First-principles data

Cu2Ga2Se3S (C2, No. 5); r2SCAN; volume 21.0 Å³ per atom
Li3VO4 (I-42m); r2SCAN+U; net magnetic moment 0.00 μB per atom